Simulation summary

* wurtzite-structured Ga$_{0.67}$Sc$_{0.33}$N(0001) thin film with rhenium (0001) top and bottom electrodes shorted together, 8 cation planes thick, ordered alloy with zigzag chains of the rarer cation, hcp Re strained to fit the film, single domain, at the interface that the polarization points toward: r2SCAN+rVV10 (remark: not checked against measurements; an interface reacted) interface distance d from the film's terminal cations to the electrode's first atomic layer 2.45 angstrom, vertical buckling in the electrode's terminating layer at the interface 0.20 angstrom, net charge of the nearer electrode half by Bader partitioning, normalised to interface area -1.73 e/nm², average Bader charge of the film's outermost N atoms -1.64 e, maximum height of the film's N atoms above its outermost cation plane -0.61 angstrom
* polar Pca2_1 ZrO$_{2}$(001) slab between the Ti faces of two TiN(111) electrodes shorted together, 10 cation planes thick, rock-salt TiN strained to fit the film, abrupt single-domain model, polarization counted from cubic fluorite, at the interface that the polarization points away from: r2SCAN+rVV10 (remark: not checked against measurements) interface distance d from the film's terminal cations to the electrode's first atomic layer 2.78 angstrom, vertical buckling in the electrode's terminating layer at the interface 0.16 angstrom, net charge of the nearer electrode half by Bader partitioning, normalised to interface area 5.91 e/nm², average Bader charge of the film's outermost O atoms -1.41 e, maximum height of the film's O atoms above its outermost cation plane 1.65 angstrom
* wurtzite-structured AlN(0001) thin film with ruthenium (0001) top and bottom electrodes shorted together, 8 cation planes thick, hcp Ru strained to fit the film, abrupt single-domain model, with 1/3 N removed for each outermost cation at its top interface, polarized toward the top interface, at the interface that the polarization points toward: r2SCAN+rVV10 (remark: not checked against measurements; the film reconstructed here) interface distance d from the film's terminal cations to the electrode's first atomic layer 2.07 angstrom, vertical buckling in the electrode's terminating layer at the interface 0.07 angstrom, net charge of the nearer electrode half by Bader partitioning, normalised to interface area -11.22 e/nm², average Bader charge of the film's outermost N atoms -2.47 e, maximum height of the film's N atoms above its outermost cation plane -1.10 angstrom
* Mo(110)/wz-Al$_{0.67}$Sc$_{0.33}$N(0001)/Mo(110) heterostructure under short-circuit conditions, 8 cation planes thick, ordered alloy with zigzag chains of the rarer cation, bcc Mo strained to fit the film, abrupt single-domain model, with Ru in place of the metal of the electrode's first plane at its top interface, polarized toward the top interface, at the interface that the polarization points away from: r2SCAN+rVV10 (remark: not checked against measurements; an electrode reconstructed) interface distance d from the film's terminal cations to the electrode's first atomic layer 2.55 angstrom, vertical buckling in the electrode's terminating layer at the interface 0.29 angstrom, net charge of the nearer electrode half by Bader partitioning, normalised to interface area 3.37 e/nm², average Bader charge of the film's outermost N atoms -2.01 e, maximum height of the film's N atoms above its outermost cation plane 0.87 angstrom
* Mo(111)/wz-Al$_{0.86}$B$_{0.14}$N(0001)/Mo(111) heterostructure under short-circuit conditions, 8 cation planes thick, ordered alloy with zigzag chains of the rarer cation, bcc Mo strained to fit the film, abrupt single-domain model, at the interface that the polarization points away from: r2SCAN+rVV10 (remark: not checked against measurements) interface distance d from the film's terminal cations to the electrode's first atomic layer 2.26 angstrom, vertical buckling in the electrode's terminating layer at the interface 0.23 angstrom, net charge of the nearer electrode half by Bader partitioning, normalised to interface area 3.83 e/nm², average Bader charge of the film's outermost N atoms -2.14 e, maximum height of the film's N atoms above its outermost cation plane 0.71 angstrom
* TiN/Al$_{0.67}$Sc$_{0.33}$N/TiN stack in short circuit ((0001)-oriented wurtzite film, Ti-terminated (111) electrodes), 8 cation planes thick, ordered alloy with zigzag chains of the rarer cation, rock-salt TiN strained to fit the film, abrupt single-domain model, with Hf in place of all the outermost cations at its top interface, polarized away from the top interface, at the interface that the polarization points toward: r2SCAN+rVV10 (remark: not checked against measurements; the electrode is strained by up to 5.6%) interface distance d from the film's terminal cations to the electrode's first atomic layer 2.61 angstrom, vertical buckling in the electrode's terminating layer at the interface 0.21 angstrom, net charge of the nearer electrode half by Bader partitioning, normalised to interface area -0.09 e/nm², average Bader charge of the film's outermost N atoms -2.23 e, maximum height of the film's N atoms above its outermost cation plane -0.51 angstrom
* short-circuited W(110)/Pca2_1-ZrO$_{2}$(001)/W(110) heterostructure, 8 cation planes thick, bcc W strained to fit the film, abrupt single-domain model, polarization counted from cubic fluorite, with 1/2 O removed for each outermost cation at its top interface, polarized away from the top interface, at the interface that the polarization points away from: r2SCAN+rVV10 (remark: not checked against measurements) interface distance d from the film's terminal cations to the electrode's first atomic layer 2.73 angstrom, vertical buckling in the electrode's terminating layer at the interface 0.25 angstrom, net charge of the nearer electrode half by Bader partitioning, normalised to interface area -0.28 e/nm², average Bader charge of the film's outermost O atoms -1.27 e, maximum height of the film's O atoms above its outermost cation plane 1.35 angstrom
* VN/GaN/VN stack in short circuit ((0001)-oriented wurtzite film, V-terminated (111) electrodes), 8 cation planes thick, rock-salt VN strained to fit the film, single domain, at the interface that the polarization points toward: r2SCAN+rVV10 (remark: not checked against measurements; an interface reacted; the film reconstructed here) interface distance d from the film's terminal cations to the electrode's first atomic layer 2.59 angstrom, vertical buckling in the electrode's terminating layer at the interface 0.38 angstrom, net charge of the nearer electrode half by Bader partitioning, normalised to interface area 5.17 e/nm², average Bader charge of the film's outermost N atoms -1.54 e, maximum height of the film's N atoms above its outermost cation plane 1.48 angstrom